Computed values

According to r²SCAN, Au8Be in P-3m1 (no spin) has a calculated density of 16.83 g/cm³, an E$_{coh}$ of 3.42 eV atom⁻¹ and an electronic DOS g(E$_{F}$) of 0.33 per eV per atom.